DFT results

With GGA-PBEsol, we obtain for TaRu$_3$O$_8$ [Cmmm] a density of states within about 0.4 eV of the Fermi level of 0.572 states/eV per atom. With r²SCAN, we obtain for Zr$_4$GeP$_7$ [Pm] a density of states within about 0.4 eV of the Fermi level of 0.171 states/eV per atom. With r²SCAN, we obtain for Ta$_2$Nb$_2$VMoN$_6$ [P$\bar{6}$] a density of states within about 0.4 eV of the Fermi level of 0.333 states/eV per atom. Calculations on Fe3AlH [Pm-3m] (spins ferromagnetic) with SCAN yield a density of states within about 0.4 eV of the Fermi level of 0.470 states/eV per atom, a spin polarisation near the Fermi level of -31.58 % and a largest spin moment on one atom of 2.383 μB.